Q: What does r2SCAN give for K2TiN2 (P-3m1)?
A: The volume is 18.5 Å³/atom.

Task: estimate the PET-MAD-S 1.6+D3(BJ) (machine-learned potential) result for CSe<sub>2</sub> (P4<sub>2</sub>/mnm) (P = 2 GPa).
Answer: volume 25.0 Å³/atom